Simulation summary

We ran RPBE//rev-vdW-DF2 on the formation of solid molybdenum from MoO₂I₂(g) and 3/2 HCHO(g) with evolution of 3/2 CO₂(g), 1/2 H₂O(g) and 2 HI(g) (remark: this method missed its lab check, putting depositions too far uphill) and found that its electronic reaction energy is 0.30 eV, its reaction free energy with each gas at 1 bar (200 °C) is -0.57 eV, its reaction free energy with each gas at 1 bar (300 °C) is -0.73 eV and its reaction free energy with each gas at 1 bar (400 °C) is -0.89 eV.
When the reaction Ru(CH2CHCHCH2)(PhEt)(g) + 24 H2O(g) → Ru(s) + 12 CO2(g) + 32 H2(g) (PhEt: ethylbenzene) is calculated with rev-vdW-DF2 (remark: this method missed its lab check, putting depositions too far uphill), the electronic reaction energy is 10.72 eV, the reaction free energy with each gas at 1 bar (200 °C) is -4.57 eV, the reaction free energy with each gas at 1 bar (300 °C) is -6.59 eV and the reaction free energy with each gas at 1 bar (400 °C) is -8.69 eV.